{"formula": "AlRu5Ta4", "sg": "P4/mmm, No. 123", "xc": "r2SCAN meta-GGA", "optical dielectric constant (real part, 633 nm)": 13, "imaginary dielectric function ε_2(633 nm)": 20}
{"formula": "AgAsMg", "sg": "Pnma, No. 62", "xc": "r2SCAN meta-GGA", "optical dielectric constant (real part, 633 nm)": 22, "imaginary dielectric function ε_2(633 nm)": 13}